DFT results

Task: estimate the ωB97M-V/SMD//B3LYP-D4 with no outer waters result for aqueous [Ag(C3H4N2)(H2O)2]⁺ (T-shaped, singlet, ligand bound by 1 ring N, protonated at ring N; ligand, in any protonation state: imidazole).
Answer: Wiberg bond order of the Ag–N(ring) bond 0.29, smallest Wiberg bond order among the Ag–OH2 bonds 0.04 and maximum Ag–OH₂ Wiberg bond index 0.16

Q: What does HSE06 ΔSCF on r2SCAN geometries give for the nitrogen interstitial (N_i) in zinc blende gallium monoarsenide (space group F-43m) (charge -1, atom: Ga with 1 N at 1.91 Å and 4 As at 2.42 to 2.69 Å, 1.9 Å from the defect) (remark: such values missed their lab check, which had only other elements; one k-point can split like atoms by about 0.3 eV)?
A: The Ga 2p core-level shift relative to the perfect crystal is -0.52 eV.

Q: What does DD-PBE0 on HSE06 geometries give for a defect pair of an aluminum-on-gallium substitution and a zinc antisite on the gallium site (Al_Ga–Zn_Ga) in InGaZnO4 (indium gallium zinc oxide) (space group P2/m) (Ga and Zn ordered in rows, charge 0, spin 1/2, about Cs symmetry, nucleus: Ga with 5 O at 1.88 to 2.19 Å, 4.06 Å from the atom with the most spin, mean of 2 alike) (remark: the isotropic part lacks core polarization)?
A: The isotropic hyperfine parameter a(⁶⁹Ga) is -4.05 MHz and the ⁶⁹Ga anisotropic hyperfine parameter b (A∥ = a + 2b) is 0.26 MHz.

Task: estimate the PBEsol result for rock salt AlN with Lu on 8.33% of the cation sites (stress-free, one quasi-random Al44Lu4N48 cell) (remark: not checked against measurements).
Answer: cell length a 4.121 Å

Task: estimate the PBE0-D3(BJ)//ωB97X-D3(BJ) result for the gas-phase ion-pair formation e⁻ + GeHMeCl2 → GeHMeCl⁺ + Cl⁻ + e⁻ (remark: not checked against measurements).
Answer: minimum energy thermochemically required for the reaction at 0 K 8.04 eV

Task: estimate the rev-vdW-DF2 result for a vacancy of S beside a vacancy of S in the same plane in free-standing monolayer GeS (puckered) (remark: the same atoms are lower as another defect; not checked against measurements).
Answer: neutral defect formation energy (α-sulfur reference) 3.77 eV, neutral defect formation energy (Ge-rich) 2.84 eV and neutral defect formation energy (S-rich) 3.77 eV

Q: What does PBE0-D3(BJ) give for gaseous SbF3?
A: The Sb-L bond length (L bound through F) is 1.886 Å, the IAO atomic charge at the Sb centre is 1.75 e and the net Bader charge on the Sb center is 2.14 e.

Task: estimate the PBE0-D3(BJ)//ωB97X-D3(BJ) result for the gas-phase oxidative addition NbCp(CO)3 + Si2H6 → Nb(SiH3)2Cp(CO)3 (remark: the same calculation in ωB97M-V missed its lab check on transition metals' reaction enthalpies).
Answer: enthalpy of reaction at 298 K -125.8 kJ mol⁻¹

Q: What does TASK on r2SCAN geometries give for the (111) ESF in AlAs (aluminium arsenide) (space group F-43m) (repeat distance 52 Å) (remark: not checked against measurements; a shift away from the gap comes only from the repetition)?
A: The calculated bandgap narrowing is -0.014 eV, the valence band maximum relative to that of the perfect crystal is 0.020 eV and the conduction-band-edge shift with respect to the defect-free crystal, ΔE_CBM is 0.034 eV.

Q: What does r²SCAN give for interstitial O in non-crystalline In-Ga oxide of metal ratio In:Ga = 3:1 (peroxo site (q = 0 geometry), O(1)–In 2.20/2.24 Å, O(2)–Ga 1.89 Å, O(2)–In 2.14 Å) (remark: a learned potential made the glass; not checked against measurements, and a related check on crystals missed; a single hole may be bound too weakly; one site in one model)?
A: The effective U parameter (correlation energy) is -0.11 eV.

Task: estimate the ωB97M-V//r2SCAN+rVV10 result for Hf(NO3)4 adsorbed on model SiOCH: methylated a-SiO2, 2.8 Si-CH3 nm⁻², 1.4 OH nm⁻² (lateral cell area: 1.45 nm²) (remark: not checked against measurements; one patch of a glass that a learned potential made; the slab may have a lower form).
Answer: molecular E_ads, negative for exothermic adsorption -1.14 eV

Q: What does r2SCAN+rVV10 give for Pca2₁ ZrO2 with 3.12% Mn on cation sites, compensated by vacancies on 1.56% of O sites (stress-free, Zr31MnO63 SQS supercell, one configuration)?
A: The mean static dielectric constant at fixed strain is 24.9, the ε11^S (static, a = long axis) is 21.2, the b-axis static k value at fixed strain is 26.2 and the static k value along the polar c axis at fixed strain is 27.3.

Q: What does harmonic transition-state theory on RPBE//rev-vdW-DF2 give for the reaction Mo(CH2CHCH2)(Cp)* → Mo(Cp)* + CH2CHCH2* on Mo(321)?
A: The lg(k_fwd/s⁻¹) at 200 °C is 4.0, the lg(k_fwd/s⁻¹) at 300 °C is 5.7, the lg(k_fwd/s⁻¹) at 400 °C is 7.0 and the log10 of the backward rate constant in site⁻¹ s⁻¹ at 300 °C and unit coverages is 3.0.

Q: What does r²SCAN give for Pca2₁ ZrO2 with 3.12% Ba on cation sites, compensated by vacancies on 1.56% of O sites (no applied stress, random alloy modelled by one Zr31BaO63 SQS, single-domain, axis convention: 1 the longest axis, 3 parallel to P on the fluorite-referenced branch) (remark: not checked against measurements)?
A: The stiffness matrix element C44 is 83 GPa, the stiffness matrix element C55 is 76 GPa and the stiffness matrix element C66 is 108 GPa.

Q: What does rev-vdW-DF2//r2SCAN+rVV10 give for the reaction [C2H3O2]* + HfCl4 → Cl* + [C2H3O2]HfCl3* at a full inhibitor layer of acetic acid (bound by AcOH + OH* → C2H3O2* + H2O; 3.8 per nm²) on disordered RuO2 adlayer on Ru(0001) with surface OH coverage of 3.8 per nm² (model of native RuOx on Ru) (lateral cell area: 1.57 nm²) (remark: not checked against measurements; its electronic state is in doubt; one patch of a glass that a learned potential made; other bonds change too)?
A: The energy change of reaction from isolated reactants to adsorbed products is 0.13 eV.

Task: estimate the PBE0-D3(BJ)/SMD//B3LYP-D4 result for the cleavage of the Si-N bond in SiH(NH2)2-NHSiH3 (a model cluster for hydrogen-rich silicon nitride or polysilazane) by aqueous HF (associative pathway, 3 additional explicit waters, etchant concentration 1 mol/L) (remark: this method missed its lab check; the change with temperature is unreliable; probably overstates the barrier, as another protonated group would leave first; ωB97M-V's Si-N barriers are far below those from measured etch rates).
Answer: base-10 logarithm of the per-bond Eyring rate in s⁻¹ at 80 °C and an etchant concentration of 1 mol L⁻¹ 3.8

Q: What does PBEsol give for rock-salt GaN co-doped with 16.7 at.% Zn and 16.7 at.% Ti (cation basis) (stress-free, Ga32Zn8Ti8N48 SQS supercell, one configuration) (remark: not checked against measurements)?
A: The cell length a is 4.244 Å.

Task: estimate the HSE06 ΔSCF on r2SCAN+rVV10 geometries result for a C atom (in C3H7Cl2Si; bonded to 2 H and 2 C) of reacted Si(nPr)Cl3 (split into C3H7Cl2Si (on O) and Cl (with no bond to the surface)) on amorphous Al2O3 with a surface OH density of 7.2 nm⁻² (adsorption density 0.90 nm⁻²) (remark: not checked against measurements; one small patch, and a learned potential made the glass; the surface is metastable, as it has a lower form; other products may be lower).
Answer: core-level C 1s binding-energy shift (relative to C bonded to 2 H and 2 C in gaseous Si(nPr)Cl3) -0.95 eV

Task: estimate the ωB97M-V/SMD//B3LYP-D4 result for Si-O cleavage by HF(aq) in SiH(SiH3)2-OH (cluster model of Si) (associative pathway, 3 additional explicit waters, etchant concentration 1 mol/L) (remark: this method missed its lab check).
Answer: reactant-complex free energy at 25 °C, referenced to the free reactants 22.3 kJ mol⁻¹, ΔG(INT) vs. separated reactants (adduct, 25 °C) 59.3 kJ mol⁻¹ and relative Gibbs energy of the post-reaction complex (25 °C, separated reactants as zero) 5.9 kJ mol⁻¹

Q: What does BEEF-vdW on rescaled rev-vdW-DF2 geometries give for Br substituting for one Si atom at a depth of 4.2 Å in Si-terminated RhSi(011) (MnP structure) (lattice constants ordered b < a < c) (remark: the same calculation in rev-vdW-DF2 missed its lab check on pure metals; a whole plane shifted sideways, so it may depend on the slab's size)?
A: The formation energy of substitutional Br on the Si site relative to HBr(g) − 1/2 H2(g) and Si(s) is 3.43 eV.

Q: What does r²SCAN give for 8 Cl atoms per nm² between two Os2Al3-type Ru2Al3(110) crystals (lower layer first, close-packed rows parallel) (remark: this method missed its lab check; an idealized interface)?
A: The lowest work of separation over all cuts is 0.26 J/m².

Q: What does HSE06 ΔSCF on r2SCAN geometries give for an O atom (neighbours Zn at 1.98 Å (which has 4 O), In at 2.08 Å (5 O), In at 2.12 Å (5 O)) in amorphous In-Ga-Zn oxide (In:Ga:Zn = 5:1:3) (defect-free, quenched sample 4) (remark: not checked against measurements; a learned potential made the glass)?
A: The O 1s binding energy relative to the average for oxygen in the defect-free film is -0.69 eV.

Q: What does ωB97M-V in PySCF give for the gas-phase reaction CH3NC(CH3)NCO → CH3NCCH2 + NHCO (remark: this method missed its lab check on main-group barriers)?
A: The activation enthalpy ΔH‡ at 298 K, one step is 179.4 kJ mol⁻¹.

Task: estimate the r2SCAN+rVV10 result for Cl adatom on a bare InP(110) slab (0.68/nm² coverage) (remark: this method missed its lab check).
Answer: E_slab+ads − E_slab − E_ads,free -2.53 eV and adsorption energy referenced to half a gas-phase Cl2 molecule -1.22 eV